Q: What does r2SCAN+rVV10 give for a freestanding ZrO2 membrane with (111) faces and 2 cation layers, derived from the polar oIII polymorph (Pca2_1) (polar c axis, OH⁻ groups added to the positive face and H⁺ ions to the negative face, 1 of each per 46 Å² surface cell) (remark: not checked against measurements)?
A: The surface stress f_xx (x along the 7.17 Å cell edge, tensile > 0) is 4.83 N/m, the surface stress f_⊥ (perpendicular to the 7.17 Å cell edge, positive for tension) is 2.64 N/m and the magnitude of the shear component of the surface stress along the 7.17 Å axis is 0.15 N/m.